Simulation summary

AuZnAgI₄ (I-4) / DFT-r2SCAN / formation energy from the elements -0.36 eV per atom
Ag₂GeO₃ (P-1) / DFT-r2SCAN / formation energy from the elements -0.94 eV per atom
ScSb₃Te₆ (R-3m) / HSE06+D3 / formation energy from the elements -0.45 eV per atom
WBaNF₅ (Cm) / DFT-HSE06 / formation energy from the elements -2.75 eV per atom
ordered Hg₀.₅Cd₀.₂₅Zn₀.₂₅Se₀.₂₅S₀.₇₅ (Pmm2) / r2SCAN+rVV10 / formation energy from the elements -0.52 eV per atom
ordered ZnSe₀.₂S₀.₈ (I-4m2) / DFT-r2SCAN / formation energy from the elements -0.95 eV per atom
Be₂SiP₂S (I-4m2) / DFT-r2SCAN / formation energy from the elements -0.69 eV per atom
PbPo (P6₃/mmc) / r2SCAN+rVV10 / formation energy from the elements -0.23 eV per atom
ZrY₃O (Pm-3m) / DFT-r2SCAN / formation energy from the elements -1.14 eV per atom
MoSrO₄ (P2₁/c) / r2SCAN+U / formation energy from the elements -2.62 eV per atom; vs observed: MoSrO4 (I41/a): formation enthalpy = -370 kcal/mol (298 K)
InAu₂TlTe₄ (I222) / DFT-r2SCAN / formation energy from the elements -0.22 eV per atom
Mo₂I (P-3m1) / DFT-r2SCAN / formation energy from the elements 1.33 eV per atom
LaAgO2 (P2/c) / DFT-HSE06 / formation energy from the elements -2.23 eV per atom
FeTlOF₂ (P4/mmm) / r2SCAN+U / formation energy from the elements -1.94 eV per atom
TeSe₃ (P3₁21) / DFT-r2SCAN / formation energy from the elements -0.01 eV per atom
MoO₂ (Pnma) / DFT-r2SCAN / formation energy from the elements -1.89 eV per atom; vs observed: MoO2 (P21/c): formation enthalpy = -2.02 eV/atom
Sr3SbO (Pm-3m) / r2SCAN+rVV10 / formation energy from the elements -1.76 eV per atom
ordered K₀.₅Li₀.₅BaAgTe₃ (Pmmn) / r2SCAN+rVV10 / formation energy from the elements -1.09 eV per atom
PbCa₂O₄ (P-62m) / DFT-r2SCAN / formation energy from the elements -2.31 eV per atom
TmIrTe (F-43m) / r2SCAN+rVV10 / formation energy from the elements -1.04 eV per atom
ReOsB4 (Pmma) / DFT-r2SCAN / formation energy from the elements -0.38 eV per atom
Pt₂Sm₂O₇ (Fd-3m) / DFT-HSE06 / formation energy from the elements -2.03 eV per atom
Si6As8Se3 (P31m) / r2SCAN+D4 / formation energy from the elements -0.17 eV per atom
Au₂BaSiSe₄ (I222) / DFT-r2SCAN / formation energy from the elements -0.87 eV per atom
Tb₃O₄F (R-3m) / DFT-r2SCAN / formation energy from the elements -3.98 eV per atom
RuCoSi₂ (R3) / DFT-r2SCAN / formation energy from the elements -0.55 eV per atom
SnGaZnAs₃ (C222₁) / DFT-HSE06 / formation energy from the elements -0.32 eV per atom
Al₃AuFe₃Cs₄H₁₈ (R3) / r2SCAN+rVV10 / formation energy from the elements -0.23 eV per atom
Sc5GeSe5 (C2/m) / DFT-r2SCAN / formation energy from the elements -1.79 eV per atom
Te3Se (C2/m) / r2SCAN+rVV10 / formation energy from the elements 0.08 eV per atom
Bi₄Te (P-3m1) / r2SCAN+rVV10 / formation energy from the elements -0.05 eV per atom
Ba₂Rb₂O (P6₃/mmc) / DFT-r2SCAN / formation energy from the elements -0.84 eV per atom